Simulation summary

orthorhombic BaI$_{2}$, +2.25% [100] uniaxial strain, lateral dimensions fixed / PBE (remark: without LO-TO splitting) / highest zone-center phonon frequency: 97 cm⁻¹
TiTa2WAl8 in Imm2 / PET-OMAD-S (machine-learned potential) (remark: without LO-TO splitting) / highest zone-center phonon frequency: 359 cm⁻¹